We ran r2SCAN on NiCu7 (I4/mmm, No. 139) and found that its energy of formation is 0.01 eV per atom.
We ran LDA on V2W3Sn (Cmmm) (remark: doubtful: it includes the strain energy of another functional's geometry) and found that its energy of formation is 0.22 eV per atom.
We ran optPBE-vdW on Cu4ZnHgSn2Se6Te2 (Cm, No. 8) and found that its energy of formation is -0.27 eV per atom.
We ran r2SCAN on Ti4Al3 (P6/mmm, No. 191) and found that its energy of formation is -0.41 eV per atom.
When bismuth niobate (BiNbO4) (P2/c, No. 13) is calculated with SevenNet-0 (machine-learned potential), the energy of formation is -2.10 eV per atom.
We ran PET-OMat-S+D3(BJ) (machine-learned potential) on Cu3VSSe3 (R3m, No. 160) and found that its energy of formation is -0.44 eV per atom.
When RuGaF6 (R-3, No. 148) is calculated with r2SCAN, the energy of formation is -2.35 eV per atom.
When C16H14IN3S2 (P1) is calculated with HSE06+D3(BJ) (remark: doubtful: it includes the strain energy of another functional's geometry), the energy of formation is 0.02 eV per atom.
When PbHgS2 (P3m1, No. 156) is calculated with PET-MAD-S 1.6 (machine-learned potential), the energy of formation is -0.34 eV per atom.
We ran r2SCAN on Zr5MnSb3 (P6_3/mcm, No. 193) (spins ferromagnetic) and found that its energy of formation is -0.66 eV per atom.
We ran OFR2 on Mg3PtAu2 (P4/mmm) and found that its energy of formation is -0.66 eV per atom.
We ran r2SCAN on HfW2Sn (P2_1/m, No. 11) and found that its energy of formation is 0.03 eV per atom.
We ran rev-vdW-DF2 on Hf8W (I4/mmm, No. 139) (remark: doubtful: it includes the strain energy of another functional's geometry) and found that its energy of formation is 0.13 eV per atom.
When titanium nitride (TiN) (P6_3/mmc, No. 194) is calculated with SCAN+rVV10, the energy of formation is -1.82 eV per atom. Experiment gives TiN (cubic, Fm-3m) a formation enthalpy of -338.1 kJ/mol, or -1.752 eV/atom (298 K).
We ran PBEsol on YCoNiAs2 (P4/nmm, No. 129) and found that its energy of formation is -0.85 eV per atom.
We ran r2SCAN on TaCu4Al3 (P4/mmm, No. 123) and found that its energy of formation is -0.18 eV per atom.
We ran SOGGA on BaZnGa2Al (I-4m2, No. 119) and found that its energy of formation is -0.38 eV per atom.
When Ti4AlN4 (I4/m, No. 87) is calculated with rVV10 (remark: doubtful: it includes the strain energy of another functional's geometry), the energy of formation is -1.41 eV per atom.
When TiMnAu6 (P4/mmm, No. 123) is calculated with r2SCAN, the energy of formation is -0.18 eV per atom.
We ran HSE06 on Zr3TiNb2Ge4 (Amm2, No. 38) and found that its energy of formation is -0.83 eV per atom.
We ran r²SCAN+rVV10 on Mo3Al4 (I4/mmm, No. 139) and found that its energy of formation is -0.19 eV per atom.
We ran PET-MAD-S 1.6 (machine-learned potential) on Sr4ZnCd (P4/nmm, No. 129) and found that its energy of formation is -0.17 eV per atom.
When Cs4Na4Tl4BiSb3 (R3m, No. 160) is calculated with PET-OMat-S (machine-learned potential), the energy of formation is -0.32 eV per atom.
We ran LDA on CrNbF6 (P4/mmm, No. 123) (spins ferromagnetic) (remark: doubtful: it includes the strain energy of another functional's geometry) and found that its energy of formation is -2.76 eV per atom.
When Ti3VC2P2 (P-3m1, No. 164) is calculated with PET-OMat-S (machine-learned potential), the energy of formation is -0.97 eV per atom.
When Sc2Ge2O5 (P-3m1, No. 164) is calculated with r²SCAN+rVV10, the energy of formation is -2.31 eV per atom.
We ran PBEsol on LiZr3O6 (Cm, No. 8) and found that its energy of formation is -3.16 eV per atom.
We ran rSCAN on cadmoselite (cadmium selenide) (remark: doubtful: it includes the strain energy of another functional's geometry) and found that its energy of formation is -0.75 eV per atom. Experimentally, it has a formation enthalpy of -136.4 kJ/mol.
When Sc4RhCo2Zn (R-3m, No. 166) is calculated with HSE06, the energy of formation is -0.46 eV per atom.
We ran HSE06 on InPbBi (Pnma, No. 62) (remark: doubtful: it includes the strain energy of another functional's geometry) and found that its energy of formation is 0.04 eV per atom.
We ran SCAN+rVV10 on IrRhZnGa (F-43m, No. 216) and found that its energy of formation is -0.52 eV per atom.
We ran HSE06 on In2Au4SbP (I4/mmm, No. 139) (remark: doubtful: it includes the strain energy of another functional's geometry) and found that its energy of formation is 0.07 eV per atom.